Calculations on P63mc AlN containing 3.0×10²¹ cm⁻³ of Sn_Al substitutional defects (6.25% of Al sites) (neutral dopants arranged periodically, fixed undoped r2SCAN cell, without spin-orbit interaction) with HSE06 on r2SCAN geometries (remark: not checked against measurements) yield a mean energy of the minority-spin Sn p level in the conduction band (above the valence band edge) of 6.48 eV, a bottom of the minority-spin Sn p level in the conduction band (above the valence band edge) of 6.07 eV, a top of the minority-spin Sn p level in the conduction band (above the valence band edge) of 6.66 eV, a filling of the minority-spin Sn p level in the conduction band of 0.0 % and a share on Sn of the minority-spin Sn p level in the conduction band of 27 %.